Calculated properties

We ran r2SCAN meta-GGA on trigonal Au2Al3 in P-3m1, #164 and found that its density of states within about 0.2 eV of the Fermi level is 0.258 states/eV per atom. We ran DFT (PBEsol) on BaPd2As2 in P4/mmm and found that its density of states within about 0.2 eV of the Fermi level is 0.472 states/eV per atom, its Drude plasma energy (mean over directions) is 4.179 eV, its Drude plasma energy (in the basal plane) is 4.534 eV, its Drude plasma energy (along c) is 3.357 eV, its resistivity times mean free path, ρλ (mean over directions) is 19.92 10⁻¹⁶ Ω m² and its resistivity times mean free path, ρλ (in the basal plane) is 17.14 10⁻¹⁶ Ω m². We ran DFT (PBEsol) on orthorhombic NbGa in Cmcm, #63 (-1.5% biaxial strain in (010), no Poisson relaxation) (remark: doubtful: the average over energy may be far from the value at the Fermi level itself, and can even change the other way) and found that its density of states within about 0.2 eV of the Fermi level is 0.257 states/eV per atom. We ran OFR2 on AgY2ScC in P4/mmm and found that its density of states within about 0.2 eV of the Fermi level is 1.058 states/eV per atom. We ran DFT (PBEsol) on monoclinic ordered AgFeSe0.5Te1.5 in C2, #5 (remark: not the ground state) and found that its density of states within about 0.2 eV of the Fermi level is 1.207 states/eV per atom, its spin polarisation near the Fermi level is -44.70 % and its largest spin moment on one atom is 2.455 μB. When NiPtAl2 in P4/mmm is calculated with GAM, the density of states within about 0.2 eV of the Fermi level is 0.403 states/eV per atom and the mean Fermi velocity is 6.959 10⁵ m/s. We ran DFT-LDA on trigonal Mg2LuAs2 in P-3m1, #164 and found that its density of states within about 0.2 eV of the Fermi level is 0.324 states/eV per atom. When FeAs2 in I4/mcm is calculated with HSE06 hybrid DFT, the density of states within about 0.2 eV of the Fermi level is 0.430 states/eV per atom.